| Compound | Symmetry | System | Functional | Remark | Formation energy [eV] |
|---|---|---|---|---|---|
| LaRhAl5 | P4/mmm | neutral La-on-Rh antisite, 28-atom cell, from the pure elements | DFT-r2SCAN | doubtful: a label or description may not fit the structure that was computed | 3.9 |
| Hf6BGe2 | P31m | neutral vacant hafnium site (11-fold site), 27 atoms per supercell, pure elements as reference | DFT-r2SCAN | - | 3.7 |
| Hg2Zn2S3Se | Pm | neutral Zn vacancy (next to 3 S and 1 Se), 32-atom cell, from the pure elements | DFT-HSE06 | doubtful: it includes the strain energy of another functional's geometry | 4.5 |
| TiNbAu | P4/nmm | neutral Nb-on-Ti antisite, 24-atom cell, from the pure elements | DFT-PBEsol | - | 0.5 |
| perovskite KVF3 | Pm-3m | neutral V vacancy, 40-atom cell, from the pure elements | r²SCAN+rVV10 | not the ground state; doubtful: the run may have ended in a false, metastable or unconverged electronic or spin state | 0.9 |
| La2Ir3ZnGe4 | C222 | neutral vacant germanium site (site 1 of 3), 30 atoms per supercell, pure elements as reference | r²SCAN+SOC | doubtful: it includes the strain energy of another functional's geometry | 2.1 |
| BaAu8Cu4 | C2/m | neutral vacant gold site (14-fold site), 26 atoms per supercell, pure elements as reference | r²SCAN-L | doubtful: it includes the strain energy of another functional's geometry | 0.4 |
| RhPdIn2 | P4/mmm | neutral C interstitial, 32-atom cell, from the pure elements | DFT-HSE06 | doubtful: it includes the strain energy of another functional's geometry | 3.6 |
| Cd5Zn3Se6Te2 | R3m | neutral Cd-on-Te antisite (next to 4 Cd), 48-atom cell, from the pure elements | DFT-PBEsol | doubtful: it relaxed to a cell whose proportions differ from the given one's by over 8% | 2.1 |
| Sr3Ti2SnO9 | P-3m1 | neutral vacant oxygen site (next to 2 Ti), 30 atoms per supercell, pure elements as reference | DFT-PBEsol | doubtful | 5.8 |
| Pt4Cu2Al9 | P3m1 | neutral vacant aluminum site (site 8 of 9), 45 atoms per supercell, pure elements as reference | DFT-HSE06 | doubtful: it includes the strain energy of another functional's geometry | 2.1 |
| LiTcF6 | Fm-3m | neutral Li-on-Tc antisite, 32-atom cell, from the pure elements | DFT-PBEsol | - | 7.8 |